First-principles data

* Mg-W co-doped m-ZrO2 (P21/c), 6.25 cat% Mg and 6.25 cat% W, cell and ions relaxed to zero stress, single Zr28Mg2W2O64 SQS cell: r²SCAN+rVV10 mean Bader charge of Mg 1.77 e, mean Bader charge of Zr 2.68 e, mean Bader charge of W 3.14 e, mean Bader charge of O -1.33 e
* antipolar Pbca-HfO2 with 6.25% of the host cations replaced by magnesium and 3.12% of the oxygen sites left vacant to compensate, Hf30Mg2O62 SQS supercell, one configuration, matched to the polar phase's (001) plane at -2% biaxial strain, own lowest-energy orientation: r²SCAN+rVV10 mean Bader charge of Mg 1.77 e, mean Bader charge of Hf 2.72 e, mean Bader charge of O -1.37 e
* Mg-doped antipolar o-ZrO2 (Pbca), Mg on 3.12% of cation sites, 1.56% compensating and 3.12% uncompensated V_O as fractions of O sites, cell and ions relaxed to zero stress, single Zr31MgO61 SQS cell: r²SCAN+rVV10 mean Bader charge of Mg 1.77 e, mean Bader charge of Zr 2.61 e, mean Bader charge of O -1.35 e